According to HSE06+D3, γ-InSe (applied [1-100]–[0001] shear of +1.5%) has a lowest zone-center optical phonon frequency (negative if imaginary) of 39.23 cm-1.
According to MACE-MPA-0 (machine-learned potential), MnFe2CuN (P4/mmm) has a lowest zone-center optical phonon frequency (negative if imaginary) of 136.4 cm-1.
According to MACE-MPA-0 (machine-learned potential), ThCr2Si2-type SrCo2Si2 (I4/mmm) (-1% biaxial strain in the (001) plane) has a lowest zone-center optical phonon frequency (negative if imaginary) of 144.2 cm-1.
At the PET-MAD-S 1.6 (machine-learned potential) level, In7AsSb6 (R3m) (remark: metallic, and in good metals electrons carry most of the heat; the lattice part leaves out scattering by electrons, so may be too high) shows a lowest zone-center optical phonon frequency (negative if imaginary) of 21.06 cm-1, a κ_l,avg (300 K) of 10.78 W/m·K, a basal-plane (⊥ c) lattice thermal conductivity at room temperature of 10.95 W/m·K, a lattice thermal conductivity in the c direction at room temperature of 10.43 W/m·K and an isotopically pure lattice thermal conductivity κ_pure at room temperature, averaged over x, y and z of 10.82 W/m·K.